Computed values

compound & space group & case & functional & remark & result \\
\hline
zinc blende aluminium arsenide & F-43m, cubic & B on the As site & DD-RSH-CAM & - & (0/-1) level relative to the valence band maximum 0.47 eV; (0/-1) level's depth below the conduction band minimum 1.77 eV; (-1/-2) level relative to the valence band maximum 0.92 eV; (-1/-2) level's depth below the conduction band minimum 1.32 eV \\
Ir on Pt's site beside a vacancy of S in free-standing monolayer 1T-PtS2 & - & - & dielectric-dependent range-separated hybrid r2SCAN & the defect holds the carrier little better than the perfect sheet does; such values missed their lab check & (-1/-2) level relative to the valence band maximum 3.34 eV; (-1/-2) level's depth below the conduction band minimum -0.18 eV; charge-state transition energy E(-1/-2) on the absolute vacuum scale -3.92 eV \\
Sn_Bi in free-standing monolayer BiOCl & - & - & rev-vdW-DF2 & such values missed their lab check & (+1/-1) level relative to the valence band maximum 1.42 eV; (+1/-1) level's depth below the conduction band minimum 1.34 eV; charge-state transition energy E(+1/-1) on the absolute vacuum scale -6.24 eV \\
Hf atom adsorbed on the surface of a freestanding 1T-SnS2 monolayer & - & - & rev-vdW-DF2 & depends on the cell's size; a carrier spreads over the cell; the same atoms are lower as another defect; such values missed their lab check & (+1/0) level relative to the valence band maximum 0.99 eV; (+1/0) level's depth below the conduction band minimum 0.49 eV; charge-state transition energy E(+1/0) on the absolute vacuum scale -5.95 eV; (0/-1) level relative to the valence band maximum 2.14 eV; (0/-1) level's depth below the conduction band minimum -0.66 eV; charge-state transition energy E(0/-1) on the absolute vacuum scale -4.80 eV \\
SH_Se defect in free-standing single-layer 2H-MoSe2 & - & - & dielectric-dependent range-separated hybrid r2SCAN & such values missed their lab check & (+1/0) level relative to the valence band maximum 1.47 eV; (+1/0) level's depth below the conduction band minimum 0.96 eV; charge-state transition energy E(+1/0) on the absolute vacuum scale -4.51 eV; (0/-1) level relative to the valence band maximum 2.30 eV; (0/-1) level's depth below the conduction band minimum 0.14 eV; charge-state transition energy E(0/-1) on the absolute vacuum scale -3.69 eV \\
beta-Si3N4 & P63/m & Nb on Si's site, net spin 0 μB at charge +1 and 1 μB at charge 0 & DFT-HSE06 & - & (+1/0) level relative to the valence band maximum 2.55 eV; (+1/0) level's depth below the conduction band minimum 3.21 eV \\
an extra Sn atom in amorphous SiOₓ with x = 1.5 & - & mean over cells' lowest sites & DD-PBE0 on r2SCAN geometries & not checked against measurements; the glass is a bond-switching model & (+2/+1) level relative to the valence band maximum 1.48 eV; (+1/0) level relative to the valence band maximum 2.74 eV \\
zincite (zinc monoxide) & - & Hf on the Zn site & DD-RSH-CAM + a hydrogenic model with r2SCAN's band mass & spin-orbit coupling matters here, and is left out; less sure for a partly filled d or f shell; the host's gap may be too wide & (+2/+1) level relative to the valence band maximum 3.81 eV; (+2/+1) level's depth below the conduction band minimum 0.13 eV; (+1/0) level relative to the valence band maximum 3.91 eV; (+1/0) level's depth below the conduction band minimum 0.03 eV \\
added Mo atom in a-TiO2 & - & mean over cells' lowest sites & HSE06 on r2SCAN geometries & not checked against measurements; a learned potential made the glass; charge or spin leaves the guest in some cells; an electronic state is unsure & (+5/+4) level relative to the valence band maximum 2.84 eV; (+4/+3) level relative to the valence band maximum 3.07 eV \\
Cl on S's site in free-standing monolayer MoSSe (Janus 2H) & - & - & dielectric-dependent range-separated hybrid r2SCAN & such values missed their lab check & (+1/0) level relative to the valence band maximum 1.64 eV; (+1/0) level's depth below the conduction band minimum 0.96 eV; charge-state transition energy E(+1/0) on the absolute vacuum scale -4.70 eV; (0/-1) level relative to the valence band maximum 2.42 eV; (0/-1) level's depth below the conduction band minimum 0.17 eV; charge-state transition energy E(0/-1) on the absolute vacuum scale -3.92 eV \\
intralayer Fe interstitial in free-standing monolayer 2H-MoS2 & - & - & rev-vdW-DF2 & the same atoms are lower as another defect; its spin or shape changed in this method; such values missed their lab check & (+1/0) level relative to the valence band maximum 0.34 eV; (+1/0) level's depth below the conduction band minimum 1.39 eV; charge-state transition energy E(+1/0) on the absolute vacuum scale -5.82 eV \\
β-gallium sesquioxide & - & Mg at an interstitial site & HSE06 + a hydrogenic model with r2SCAN's band mass & a lower state may be missing; the host's gap may be too narrow; this method missed its lab check & (+2/+1) level relative to the valence band maximum 4.10 eV; (+2/+1) level's depth below the conduction band minimum 0.12 eV; (+1/0) level relative to the valence band maximum 4.19 eV; (+1/0) level's depth below the conduction band minimum 0.03 eV \\
interstitial vanadium inside the layer in free-standing monolayer 2H-WS2 & - & - & dielectric-dependent range-separated hybrid r2SCAN & the same atoms are lower as another defect; such values missed their lab check & (+1/0) level relative to the valence band maximum 0.66 eV; (+1/0) level's depth below the conduction band minimum 2.27 eV; charge-state transition energy E(+1/0) on the absolute vacuum scale -5.77 eV; (0/-1) level relative to the valence band maximum 1.63 eV; (0/-1) level's depth below the conduction band minimum 1.30 eV; charge-state transition energy E(0/-1) on the absolute vacuum scale -4.80 eV \\
wurtzite GaN & P63mc & interstitial O, in its lowest form at each charge & DFT-HSE06 & the same atoms are lower as another defect; not checked against measurements & (+1/0) level relative to the valence band maximum 1.15 eV; ∂(ε(+1/0) − E_VBM)/∂P -12 meV/GPa; pressure coefficient of the depth of the (+1/0) charge transition level below the conduction band edge 50 meV/GPa \\
monoclinic ordered Sc0.125Al0.875N & Cm, monoclinic & Ni at an interstitial site, an ordered alloy & DD-RSH-CAM & a lower state may be missing; less sure for a partly filled d or f shell; this method missed its lab check & (+2/+1) level relative to the valence band maximum 3.21 eV; (+2/+1) level's depth below the conduction band minimum 2.81 eV; (+1/0) level relative to the valence band maximum 4.75 eV; (+1/0) level's depth below the conduction band minimum 1.26 eV; (0/-1) level relative to the valence band maximum 5.38 eV; (0/-1) level's depth below the conduction band minimum 0.63 eV \\
double oxygen vacancy on neighbouring sites of one atomic plane in unsupported monolayer SnO & - & - & DFT-HSE06 & such values missed their lab check & (+1/0) level relative to the valence band maximum 1.52 eV; (+1/0) level's depth below the conduction band minimum 2.47 eV; charge-state transition energy E(+1/0) on the absolute vacuum scale -4.58 eV; (0/-1) level relative to the valence band maximum 2.79 eV; (0/-1) level's depth below the conduction band minimum 1.20 eV; charge-state transition energy E(0/-1) on the absolute vacuum scale -3.31 eV \\